1. tetragonal MgF$_{2}$, O$_{\mathrm{F}}$: DFT (r2SCAN) minimum O–Mg interatomic distance in charge state +1 2.08 angstrom, O off-site displacement, q = +1 0.45 angstrom